Simulation summary

r2SCAN+rVV10 gives Ru(EtCp)2 adsorbed on bare Co(0001) (coverage 0.68 per nm², intact) a d_min(C_ads-Co_surf) of 2.27 Å, a d_min(H_ads-Co_surf) of 1.87 Å, a largest-magnitude change in Ru-C bond length on adsorption (signed) of 0.044 Å, a largest-magnitude change in C-H bond length on adsorption (signed) of 0.044 Å and a maximum change in C–C bond length upon adsorption of 0.043 Å.